| formula | method | remark | result |
|---|---|---|---|
| 43.1Nb₂O₅·29.3Ta₂O₅·27.6ZrO₂ glass | r2SCAN with HSE06's shift | a learned potential made the glass | calculated Tauc band gap 4.19 eV; index of refraction at 633 nm 2.170 |
| 70.1HfO₂·19.5Ta₂O₅·10.4Nb₂O₅ glass | r2SCAN | a learned potential made the glass | static dielectric constant 20.4 |
| 53.8Ta₂O₅·46.2SiO₂ glass | r2SCAN+rVV10 | a learned potential made the glass | material density 6.036 g cm⁻³; Young's modulus (Y) 91.1 GPa; mean cation coordination number 5.14; average bond distance 1.866 angstrom; ΔE_form -3.01 eV atom⁻¹ |
| amorphous Si63Mg30B7 oxide | r2SCAN+rVV10 | a learned potential made the glass | material density 2.488 g cm⁻³; Young's modulus (Y) 74.2 GPa; mean cation coordination number 4.12; average bond distance 1.749 angstrom; ΔE_form -2.93 eV atom⁻¹ |
| Si₁₆B₅₇N₂₇ glass (density 2.698 g/cm³) | r2SCAN+rVV10 | a learned potential made the glass | Young's modulus (Y) 291 GPa; mean coordination 4.27; average bond distance 1.744 angstrom; ΔE_form -0.313 eV atom⁻¹; hydrostatic pressure 2.9 GPa |
| 53Ta₂O₅·47Sc₂O₃ glass | r2SCAN with HSE06's shift | a learned potential made the glass | calculated Tauc band gap 4.96 eV; index of refraction at 633 nm 2.118 |
| glassy Co₄₅Fe₂₁B₃₄ | r2SCAN | a learned potential made the glass | material density 7.630 g cm⁻³; mean coordination 11.9; average bond distance 2.343 angstrom; ΔE_form -0.0450 eV atom⁻¹ |
| B₁₀C₅₆N₈H₂₆ glass (at.%, density 2.918 g/cm³) | r2SCAN+rVV10 | a learned potential made the glass | Young's modulus (Y) 580 GPa; mean coordination 3.78; average bond distance 1.510 angstrom; ΔE_form 0.301 eV atom⁻¹; hydrostatic pressure 35 GPa |
| (HfO₂)₀.₇₃(TiO₂)₀.₂₇ glass | r2SCAN | a learned potential made the glass | static dielectric constant 21.2 |
| Si₀.₅₁Al₀.₃₁Y₀.₁₈O₁.₃₈₈N₀.₂₄₅ glass | HSE06 | a learned potential made the glass | calculated band gap (tail states included) 4.89 eV |
| amorphous Zr65Ta24Ti11 oxide | r2SCAN+rVV10 | a learned potential made the glass | material density 6.153 g cm⁻³; Young's modulus (Y) 132 GPa; mean cation coordination number 6.43; average bond distance 2.089 angstrom; ΔE_form -3.46 eV atom⁻¹ |
| 42.9La₂O₃·57.1HfO₂ glass | r2SCAN+rVV10 | a learned potential made the glass | material density 7.320 g cm⁻³; Young's modulus (Y) 92.4 GPa; mean cation coordination number 6.42; average bond distance 2.340 angstrom; ΔE_form -3.74 eV atom⁻¹ |